First-principles data

| Compound | Space group | System | Theory | Remark | Result |
|---|---|---|---|---|---|
| Ru5CuAl6 | C2/m | silicon on the aluminum site (Si_Al) (next to 6 Al, 2 Cu and 6 Ru), substituted fraction x = 1/12 | r2SCAN-L | doubtful: it includes the strain energy of another functional's geometry | substitutional energy -0.07 eV |
| MgRh2 | Fd-3m | - | HSE06 | - | bulk modulus B 167 GPa |
| TaBSe | R-3m | neutral tantalum self-interstitial (Ta_i), supercell size: 24 atoms | r2SCAN+D3(BJ) | - | density of electronic states g(E) within roughly 0.4 eV on either side of the Fermi level 0.399 states/eV per atom |
| NaAgIn2Te4 | I-42m | germanium on the indium site (Ge_In), substituted fraction x = 1/8 | HSE06 | - | theoretical largest spacing between adjacent energy levels near the Fermi level 0.389 eV; theoretical occupied-unoccupied gap 0.000 eV |
| K2CdSbH | P21/m | (100) surface, 7.1 Å film | HSEsol | - | theoretical energy band gap 1.24 eV |
| TaPt9Cu2 | P4/mmm | - | r2SCAN | - | density of electronic states g(E) within roughly 0.4 eV on either side of the Fermi level 0.830 states/eV per atom |
| GaAl3P2As2 | P3m1 | neutral aluminum antisite on the phosphorus site (Al_P) (next to 4 Al), pure-element reservoirs, 32-atom supercell | r2SCAN+D4 | doubtful | defect formation enthalpy ΔHf 4.42 eV |
| BiSbSe3 | - | sheet | r2SCAN | doubtful | electron affinity (EA) 4.95 eV |
| MnP-type FeAs | Pnma | (001) surface, 11.8 Å film | HSEsol | not the ground state | total magnetic moment per atom 1.00 Bohr magnetons per atom |
| Mg4Au2Zn | R-3m | Al substituting for Zn, 1 in 7 | LDA | - | density of electronic states g(E) within roughly 0.4 eV on either side of the Fermi level 0.286 states/eV per atom |
| Y2CuGa | Fm-3m | - | HSE06 | - | density of electronic states g(E) within roughly 0.2 eV on either side of the Fermi level 0.512 states/eV per atom; mean magnitude of the group velocity on the Fermi surface 3.656 10⁵ m/s |
| FeGe2 | - | (100) film, about 9 Å thick | r2SCAN | doubtful | vacuum work function 4.89 eV |
| Ba3Bi4O12 | Im-3 | - | PBEsol | - | density of electronic states g(E) within roughly 0.4 eV on either side of the Fermi level 0.086 states/eV per atom |
| pyrite-type FeTe2 | Pa-3 | (001) surface, 12.4 Å thin film | r2SCAN+rVV10 | - | IP 4.95 eV |
| Pb7S2Te5 | P-1 | In substituting for Pb (next to 3 S and 3 Te), 1 in 14 | HSE06 | - | substitutional energy 0.67 eV |
| Ca2IrInN | P4/mmm | carbon on the nitrogen site (C_N), substituted fraction x = 1/6 | r2SCAN | - | a 5.120 Å; c-axis length 3.812 Å; mean distance between the dopant and its 2 nearest neighbours 1.877 Å; ΔV_atom/V_atom 0.394 % |
| L12 Ni3Al | - | niobium on the nickel site (Nb_Ni), substituted fraction x = 1/24 | PBEsol+SOC | - | density of electronic states g(E) within roughly 0.4 eV on either side of the Fermi level 0.883 states/eV per atom; total magnetic moment per cell 0.027 Bohr magnetons; largest single-site spin moment (m_max) 0.005 Bohr magnetons |
| Mg2Hg4S2TeSe3 | Cm | - | MACE-MPA-0 (machine-learned potential) | - | volume 29.3 Å³/atom |
| Ru6Al5P | Immm | (001) surface, 18.8 Å thin film | HSE12s | - | theoretical energy band gap 0.00 eV |
| Co2Pt | Pnma | neutral cobalt vacancy (V_Co) (site 2 of 2), supercell size: 24 atoms | r2SCAN | - | density of electronic states g(E) within roughly 0.4 eV on either side of the Fermi level 0.813 states/eV per atom; DOS spin polarization near EF -70.79 %; total magnetic moment per cell 32.72 Bohr magnetons; largest single-site spin moment (m_max) 2.154 Bohr magnetons |
| Zr4ZnGa | P4/mcc | (101) surface, 6.1 Å thin film | HSE06 | doubtful: it includes the strain energy of another functional's geometry | surface formation energy 1.75 J m⁻² |
| AgCu2PS4 | Pmn21 | Pb substituting for Cu, 1 in 8 | r2SCAN | - | total magnetic moment per cell 1 Bohr magnetons; largest single-site spin moment (m_max) 0.224 Bohr magnetons |
| Ga2AlAs3 | C2 | - | PET-OMAD-S+D3(BJ) (machine-learned potential) | - | volume 22.1 Å³/atom |
| SrGaSiH | P3m1 | Sn substituting for Ga, 1 in 9 | r2SCAN | - | a 4.196 Å; c-axis length 4.996 Å; ΔV_atom/V_atom 1.584 % |
| NiAs-type AlAs | - | manganese on the aluminum site (Mn_Al), substituted fraction x = 1/18 | MACE-MPA-0 (machine-learned potential) | - | substitutional energy 0.07 eV |
| LiYI2Br2 | P2/m | - | PET-MAD-S 1.6+D3(BJ) (machine-learned potential) | - | enthalpy of mixing ΔH_mix from the P2/m end members LiYI4 and LiYBr4 2.467 meV per atom |
| Cd2AgInS4 | Cm | - | PBEsol | - | bulk modulus B 60 GPa |
| BiCrF6 | R-3 | neutral F vacancy, 32-atom cell | r2SCAN | - | total magnetic moment per cell 13 Bohr magnetons; largest single-site spin moment (m_max) 3.605 Bohr magnetons |
| YCuSnS3 | Ama2 | - | HSEsol | - | theoretical largest spacing between adjacent energy levels near the Fermi level 1.986 eV; theoretical occupied-unoccupied gap 1.986 eV |
| HfPdNiAl | P-3m1 | - | r2SCAN+rVV10 | - | formation energy from the elements -0.73 eV/atom |
| Mg2Si | P4/nmm | (100) surface, 8.3 Å film | r2SCAN+rVV10 | doubtful: it includes the strain energy of another functional's geometry | surface formation energy 0.88 J m⁻² |
| Rb2YScS4 | P-3m1 | (11-20) surface, 5.9 Å thin film | r2SCAN+D3(BJ)-ATM | - | surface formation energy 0.78 J m⁻² |